Q: What does r²SCAN+rVV10 give for RbAuI2 (C2/m)?
A: The magnetization M is 0.00 μB/atom.